When an O atom (bonded to 2 In, 1 Ga and 1 Zn; 2.52 Å from the defect) at an O vacancy holding one H (charge +1; as H on metal; the missing O was bonded to 2 In, 1 Ga and 1 Zn; nearest metals Ga at 2.0 Å, In at 2.3 Å, Zn at 2.3 Å, In at 2.4 Å and Zn at 3.3 Å) in InGaZnO₄ in the amorphous phase is calculated with DFT-r2SCAN (remark: such values missed their lab check; a learned potential made the glass), the quadrupole coupling C_Q of ¹⁷O is 1.88 MHz and the field-gradient asymmetry η is 0.32. When an O atom (bonded to 3 In and 1 Ga; 3.37 Å from the defect) at an O vacancy holding one H (charge -1; as H on metal; the missing O was bonded to 3 In and 1 Zn; nearest metals In at 1.7 Å, In at 2.0 Å, In at 2.3 Å, In at 3.5 Å and In at 3.9 Å) in non-crystalline In–Ga–Zn oxide with [In]:[Ga]:[Zn] = 10:1:1 is calculated with DFT-r2SCAN (remark: such values missed their lab check; a learned potential made the glass; it may ionize in a larger cell; metals trap two of the electrons, and in HSE06 such forms are almost never as stable as charge +1), the quadrupole coupling C_Q of ¹⁷O is 3.79 MHz and the field-gradient asymmetry η is 0.26. We ran HSE06 on r2SCAN geometries on an O atom (bonded to 4 In at 2.06 to 2.23 Å) in non-crystalline In–Ga–Zn oxide with [In]:[Ga]:[Zn] = 5:1:3 (sample 3, generated by quenching, no defect introduced) (remark: such values missed their lab check; a learned potential made the glass) and found that its quadrupole coupling C_Q of ¹⁷O is 1.88 MHz. When an O atom (bonded to 1 In, 1 Ga and 1 Zn at 1.93 to 2.08 Å) in non-crystalline In–Ga–Zn oxide with [In]:[Ga]:[Zn] = 2:1:2 (sample 3, generated by quenching, no defect introduced) is calculated with DFT-r2SCAN (remark: such values missed their lab check; a learned potential made the glass), the quadrupole coupling C_Q of ¹⁷O is 3.50 MHz and the field-gradient asymmetry η is 0.50. When an O atom (bonded to 2 In and 2 Zn; 2.46 Å from the defect) at an O vacancy (charge 0; the missing O was bonded to 3 In and 1 Zn; nearest metals In at 1.7 Å, In at 2.1 Å, Zn at 2.4 Å, In at 2.7 Å and Zn at 3.1 Å) in amorphous In-Ga-Zn oxide (In:Ga:Zn = 4:2:3) is calculated with DFT-r2SCAN (remark: such values missed their lab check; a learned potential made the glass; it may ionize in a larger cell), the quadrupole coupling C_Q of ¹⁷O is 3.82 MHz and the field-gradient asymmetry η is 0.48. We ran LAK on r2SCAN geometries on an O atom (bonded to 4 In at 2.07 to 2.27 Å) in non-crystalline In-Ga oxide of metal composition In:Ga = 2:1 (sample 1, generated by quenching, no defect introduced) (remark: such values missed their lab check; a learned potential made the glass) and found that its quadrupole coupling C_Q of ¹⁷O is -1.16 MHz. When an O atom (bonded to 4 In; 3.98 Å from the defect) at an O vacancy (charge +2; the missing O was bonded to 3 In; nearest metals In at 2.5 Å, In at 2.7 Å, In at 2.8 Å, In at 2.9 Å and In at 3.6 Å) in In₂O₃ in the amorphous phase is calculated with LAK on r2SCAN geometries (remark: such values missed their lab check; a learned potential made the glass), the quadrupole coupling C_Q of ¹⁷O is 1.56 MHz. We ran LAK on r2SCAN geometries on an O atom (bonded to 2 In and 1 Zn; 3.48 Å from the defect) at an O vacancy (charge 0; the missing O was bonded to 3 In and 1 Zn; nearest metals In at 1.7 Å, Zn at 1.8 Å, In at 2.2 Å, In at 3.0 Å and In at 3.3 Å) in non-crystalline In-Zn oxide of metal composition In:Zn = 2:1 (remark: such values missed their lab check; a learned potential made the glass; it may ionize in a larger cell) and found that its quadrupole coupling C_Q of ¹⁷O is 2.64 MHz. When an O atom (bonded to 2 Ga and 1 Zn; 2.85 Å from the defect) at interstitial H (charge -1; as a hydroxyl; nearest metals Zn at 2.4 Å, Zn at 2.6 Å, Zn at 2.6 Å, Ga at 2.7 Å and In at 2.7 Å) in non-crystalline In–Ga–Zn oxide with [In]:[Ga]:[Zn] = 1:1:4 is calculated with DFT-r2SCAN (remark: such values missed their lab check; a learned potential made the glass; the structure isn't a minimum in HSE06; it may ionize in a larger cell; metals trap two of the electrons, and in HSE06 such forms are almost never as stable as charge +1), the quadrupole coupling C_Q of ¹⁷O is 4.40 MHz and the field-gradient asymmetry η is 0.59. We ran HSE06 on r2SCAN geometries on an O atom (bonded to 1 In and 3 Ga at 1.89 to 2.20 Å) in non-crystalline In-Ga oxide of metal composition In:Ga = 1:1 (sample 3, generated by quenching, no defect introduced) (remark: such values missed their lab check; a learned potential made the glass; the sign means little, as η is near 1) and found that its quadrupole coupling C_Q of ¹⁷O is -2.25 MHz. We ran LAK on r2SCAN geometries on an O atom (bonded to 2 In and 2 Ga; 3.57 Å from the defect) at interstitial H (charge +1; as a hydroxyl; nearest metals Ga at 2.4 Å, In at 2.6 Å, In at 2.7 Å, In at 3.0 Å and Ga at 3.3 Å) in non-crystalline In–Ga–Zn oxide with [In]:[Ga]:[Zn] = 2:2:1 (remark: such values missed their lab check; a learned potential made the glass; includes a lasting rearrangement of the glass) and found that its quadrupole coupling C_Q of ¹⁷O is 3.08 MHz. We ran DFT-r2SCAN on an O atom (bonded to 3 Ga; 3.93 Å from the defect) at interstitial H (charge -1; as H on metal; nearest metals Ga at 1.7 Å, Ga at 1.8 Å, Ga at 2.6 Å, Ga at 3.2 Å and Ga at 3.4 Å) in Ga₂O₃ in the amorphous phase (remark: such values missed their lab check; a learned potential made the glass; usually not the lowest form at this charge) and found that its quadrupole coupling C_Q of ¹⁷O is 5.82 MHz and its field-gradient asymmetry η is 0.42. We ran HSE06 on r2SCAN geometries on an O atom (bonded to 1 In, 1 Ga and 1 Zn; to 2 In, 1 Ga and 1 Zn without the defect; 2.85 Å from the defect) at an O vacancy (charge 0; the missing O was bonded to 3 In and 1 Ga; nearest metals In at 1.4 Å, Ga at 2.1 Å, In at 2.3 Å, In at 2.6 Å and Zn at 3.3 Å) in non-crystalline In–Ga–Zn oxide with [In]:[Ga]:[Zn] = 3:2:1 (remark: such values missed their lab check; a learned potential made the glass; it may ionize in a larger cell; the sign means little, as η is near 1) and found that its quadrupole coupling C_Q of ¹⁷O is 4.51 MHz. We ran DFT-r2SCAN on an O atom (bonded to 4 In; 2.69 Å from the defect) at interstitial H (charge +1; as a hydroxyl; nearest metals Ga at 2.3 Å, In at 2.6 Å, In at 2.8 Å, In at 3.0 Å and In at 3.0 Å) in amorphous In-Ga oxide (In:Ga = 3:1) (remark: such values missed their lab check; a learned potential made the glass) and found that its quadrupole coupling C_Q of ¹⁷O is 1.88 MHz and its field-gradient asymmetry η is 0.62. We ran DFT-r2SCAN on an O atom (bonded to 2 In, 1 Ga and 1 Zn at 1.92 to 2.53 Å) in non-crystalline In–Ga–Zn oxide with [In]:[Ga]:[Zn] = 4:1:1 (sample 4, generated by quenching, no defect introduced) (remark: such values missed their lab check; a learned potential made the glass) and found that its quadrupole coupling C_Q of ¹⁷O is 2.94 MHz and its field-gradient asymmetry η is 0.62. We ran LAK on r2SCAN geometries on an O atom (bonded to 1 In and 2 Ga; 3.56 Å from the defect) at interstitial H (charge -1; as a hydroxyl; nearest metals Ga at 2.5 Å, Ga at 2.7 Å, In at 2.8 Å, In at 3.0 Å and Ga at 3.2 Å) in amorphous In-Ga-Zn oxide (In:Ga:Zn = 2:3:1) (remark: such values missed their lab check; a learned potential made the glass; it may ionize in a larger cell; metals trap two of the electrons, and in HSE06 such forms are almost never as stable as charge +1) and found that its quadrupole coupling C_Q of ¹⁷O is 4.79 MHz. When an O atom (bonded to 2 Ga and 2 Zn at 1.87 to 2.07 Å) in amorphous In-Ga-Zn oxide (In:Ga:Zn = 1:1:2) (defect-free, quenched sample 6) is calculated with r2SCAN with semicore states (remark: such values missed their lab check; a learned potential made the glass), the quadrupole coupling C_Q of ¹⁷O is -3.50 MHz. When an O atom (bonded to 1 In and 2 Ga; 2.33 Å from the defect) at an O vacancy holding one H (charge -1; as H on metal; the missing O was bonded to 3 In and 1 Ga; nearest metals In at 1.8 Å, In at 2.4 Å, Ga at 2.6 Å, In at 3.5 Å and In at 3.6 Å) in amorphous In-Ga-Zn oxide (In:Ga:Zn = 2:1:1) is calculated with DFT-r2SCAN (remark: such values missed their lab check; a learned potential made the glass; it may ionize in a larger cell; metals trap two of the electrons, and in HSE06 such forms are almost never as stable as charge +1; includes a lasting rearrangement of the glass), the quadrupole coupling C_Q of ¹⁷O is 3.35 MHz and the field-gradient asymmetry η is 0.85. When an O atom (bonded to 2 Ga and 1 Zn; 2.50 Å from the defect) at interstitial H (charge -1; as H on metal; nearest metals Ga at 1.6 Å, Zn at 1.8 Å, Ga at 3.0 Å, Ga at 3.3 Å and Zn at 3.4 Å) in amorphous In-Ga-Zn oxide (In:Ga:Zn = 1:3:2) is calculated with HSE06 on r2SCAN geometries (remark: such values missed their lab check; a learned potential made the glass; usually not the lowest form at this charge), the quadrupole coupling C_Q of ¹⁷O is 5.31 MHz. When an O atom (bonded to 3 In and 1 Zn; to 2 In and 2 Zn without the defect; 3.70 Å from the defect) at interstitial H (charge -1; as a hydroxyl; nearest metals Zn at 2.5 Å, Zn at 2.5 Å, Zn at 2.7 Å, In at 2.9 Å and Zn at 3.1 Å) in non-crystalline In-Zn oxide of metal composition In:Zn = 1:2 is calculated with LAK on r2SCAN geometries (remark: such values missed their lab check; a learned potential made the glass; it may ionize in a larger cell; metals trap two of the electrons, and in HSE06 such forms are almost never as stable as charge +1; includes a lasting rearrangement of the glass), the quadrupole coupling C_Q of ¹⁷O is 5.51 MHz. We ran LAK on r2SCAN geometries on an O atom (bonded to 1 In, 1 Ga and 1 Zn; 2.76 Å from the defect) at an O vacancy holding two H (charge +2; as one H on metal and a hydroxyl; the missing O was bonded to 2 In, 1 Ga and 1 Zn; nearest metals Zn at 2.0 Å, Ga at 2.1 Å, In at 2.5 Å, In at 2.9 Å and Ga at 3.2 Å) in non-crystalline In–Ga–Zn oxide with [In]:[Ga]:[Zn] = 1:2:1 (remark: such values missed their lab check; a learned potential made the glass) and found that its quadrupole coupling C_Q of ¹⁷O is 3.99 MHz. When an O atom (bonded to 1 In and 3 Zn; to 1 In and 4 Zn without the defect; 3.80 Å from the defect) at an O vacancy holding one H (charge -1; as H on metal; the missing O was bonded to 1 In and 3 Zn; nearest metals In at 1.4 Å, Zn at 1.8 Å, Zn at 2.1 Å, Zn at 2.7 Å and Zn at 3.3 Å) in non-crystalline In-Zn oxide of metal composition In:Zn = 1:3 is calculated with LAK on r2SCAN geometries (remark: such values missed their lab check; a learned potential made the glass; it may ionize in a larger cell; metals trap two of the electrons, and in HSE06 such forms are almost never as stable as charge +1), the quadrupole coupling C_Q of ¹⁷O is 2.27 MHz. We ran HSE06 on r2SCAN geometries on an O atom (bonded to 2 In and 2 Zn at 1.96 to 2.22 Å) in non-crystalline In–Ga–Zn oxide with [In]:[Ga]:[Zn] = 3:1:2 (sample 4, generated by quenching, no defect introduced) (remark: such values missed their lab check; a learned potential made the glass) and found that its quadrupole coupling C_Q of ¹⁷O is -1.34 MHz. We ran LAK on r2SCAN geometries on an O atom (bonded to 1 In and 2 Ga; 3.11 Å from the defect) at an O vacancy holding one H (charge +1; as H on metal; the missing O was bonded to 4 Ga; nearest metals Ga at 1.8 Å, Ga at 2.0 Å, Ga at 2.2 Å, Ga at 2.2 Å and Ga at 3.3 Å) in non-crystalline In-Ga oxide of metal composition In:Ga = 1:2 (remark: such values missed their lab check; a learned potential made the glass) and found that its quadrupole coupling C_Q of ¹⁷O is 5.21 MHz.